Calculated properties

ZrW3C4 (space group R-3m) by r2SCAN -> frequency of the lowest Γ-point optical mode (negative values denote imaginary frequencies) -73.15 cm⁻¹
HfPtS4 (space group P2/m), -3.6% biaxial strain in the (100) plane by SevenNet-0+D3(BJ) (machine-learned potential) -> ΔE vs. the undeformed cell 19.16 meV atom⁻¹, average in-plane normal stress (+ tensile, − compressive) -4.472 GPa
B2 ScAl (space group Pm-3m) by optB88-vdW -> D(E) averaged from about 0.2 eV below to about 0.2 eV above EF 0.414 states/eV per atom, mean carrier speed at the Fermi energy 4.370 10⁵ m/s, G_Hill 38.29 GPa, VRH-averaged elastic modulus E 98.43 GPa, elastic modulus C11 89.41 GPa, elastic modulus C12 69.98 GPa
Al5GaP6 (space group P31m), +1.6% biaxial strain in the (0001) plane, other dimensions held by HSE06 -> theoretical band-gap energy 2.47 eV
KLiTa2O6 (space group Cmmm) by HSE06@PBE -> theoretical band-gap energy 4.01 eV
cubic dirubidium hexafluoromanganate, +1.6% biaxial strain in the (111) plane by LDA -> maximum local spin moment 2.496 Bohr magnetons
B4P2AsSb (space group Pmm2), +1% uniaxial strain along [001] by r2SCAN -> ΔE vs. the undeformed cell 1.091 meV atom⁻¹, applied uniaxial stress (σ > 0 for tension) 2.674 GPa
Nb3W4Mo (space group Cmm2) by PBE -> d_max from W to its first coordination shell 3.236 Å